Task: estimate the PBE+SOC result for ZrTi2N3 [P-3m1].
Answer: electronic density of states near the Fermi level (within about 0.4 eV) 0.391 states/eV per atom

Task: estimate the PBEsol result for Sb substituting for Sn (next to 4 Si) in Si5Ge3Sn2 [R3m] (16.7% Sb).
Answer: electronic density of states near the Fermi level (within about 0.4 eV) 0.201 states/eV per atom

Task: estimate the PBE+D3(BJ) result for P substituting for Se in Cu3SSe2 [Cmcm] (1 in 12).
Answer: electronic density of states near the Fermi level (within about 0.4 eV) 0.375 states/eV per atom

Q: What does PBEsol give for substitutional mercury on the gallium site in In2GaAs2Sb [P3m1] (1 in 4)?
A: The electronic density of states near the Fermi level (within about 0.4 eV) is 0.142 states/eV per atom.

Task: estimate the PBEsol result for a neutral tellurium-on-indium antisite defect in a sheet of GeIn2Te4 (28-atom cell).
Answer: electronic density of states near the Fermi level (within about 0.4 eV) 0.277 states/eV per atom

Task: estimate the SCAN result for substitutional bismuth on the germanium site (site 2 of 7) in Ge7C [P3m1] (3.57% Bi).
Answer: electronic density of states near the Fermi level (within about 0.4 eV) 0.146 states/eV per atom

Q: What does LDA give for HfTiV2Zn12 [I4/mmm]?
A: The electronic density of states near the Fermi level (within about 0.4 eV) is 0.591 states/eV per atom.

Q: What does r²SCAN give for a neutral palladium monovacancy in ThCr2Si2-type BaPd2As2 [I4/mmm] (25-atom cell)?
A: The electronic density of states near the Fermi level (within about 0.4 eV) is 0.477 states/eV per atom.

Task: estimate the revPBE result for δ3-molybdenum mononitride.
Answer: electronic density of states near the Fermi level (within about 0.4 eV) 0.401 states/eV per atom

Q: What does PBEsol give for Pd7PtGe4Si4 [Pm]?
A: The electronic density of states near the Fermi level (within about 0.4 eV) is 0.276 states/eV per atom and the mixing energy relative to Pt2GeSi and Pd2GeSi in the Pm structure is -3.722 meV atom⁻¹.

Q: What does r²SCAN+SOC give for Nb2W2Al11Zn [Immm] (middle pair)?
A: The electronic density of states near the Fermi level (within about 0.4 eV) is 0.232 states/eV per atom.

Task: estimate the r²SCAN result for Y3Sb2As [Immm].
Answer: electronic density of states near the Fermi level (within about 0.4 eV) 0.120 states/eV per atom